Simulation summary

SnSi11 (space group C222)
functional: r2SCAN0
calculated largest eigenvalue gap in the neighborhood of the Fermi level: 1.811 eV
calculated energy gap between occupied and unoccupied states: 1.811 eV

NaAgIn$_{2}$Te$_{4}$ (space group I-4, no. 82), cadmium at the silver position, on 1 of 4 sublattice sites
functional: PET-OMAD-S (machine-learned potential)
substitution energy: -0.41 eV

Bi$_{4}$STe$_{5}$ (space group P1, no. 1), germanium at the bismuth position (site 4 of 4), on 1 of 12 sublattice sites
functional: HSE06+D3(BJ)
calculated largest eigenvalue gap in the neighborhood of the Fermi level: 0.552 eV
calculated energy gap between occupied and unoccupied states: 0.000 eV

In$_{3}$GaTeSe$_{2}$S (space group P2/m, no. 10)
functional: PET-MAD-S 1.6+D3(BJ) (machine-learned potential)
formation energy per atom: -0.60 eV/atom

tetragonal U$_{3}$Si, (101) facet, t$_{film}$ = 9.7 Å
functional: PBEsol+SOC
work function φ: 3.68 eV

Mg$_{2}$Ni$_{3}$As (space group R-3m, no. 166), neutral arsenic-on-nickel antisite, 24-atom host supercell
functional: DFT (LDA)
electronic DOS in a window of about ±0.4 eV centered on the Fermi energy: 0.471 states/eV per atom

PbSnSTe (space group Cm, no. 8)
functional: DFT-PBEsol
formation energy per atom: -0.40 eV/atom

CaPt$_{3}$P (space group Pm, no. 6), neutral platinum-on-calcium antisite, supercell size: 30 atoms, reference: pure elements
functional: DFT-HSE06
remark: doubtful: it includes the strain energy of another functional's geometry
formation energy E$_{f}$: 3.14 eV

LiFeCl4 (space group I-4), (100) surface, 11.1 Å film
functional: DFT-PBEsol
conduction band minimum below the vacuum level: 6.54 eV

ZnC (space group P63/mmc), Ga substituting for Zn, 6.25% Ga
functional: r2SCAN+D3(BJ)
lattice parameter a: 2.474 Å
unit-cell parameter c: 19.89 Å
average of the 6 shortest interatomic distances from the doping site: 2.523 Å
change in average atomic volume: 1.477 %

Y$_{3}$Cu$_{2}$Ga$_{7}$ (space group R-3m, no. 166)
functional: DFT (LDA)
electronic DOS in a window of about ±0.4 eV centered on the Fermi energy: 0.352 states/eV per atom

Al$_{4}$SbP$_{3}$ (space group P-43m, no. 215)
functional: DFT-HSE06
average volume per atom: 22.5 Å^3/atom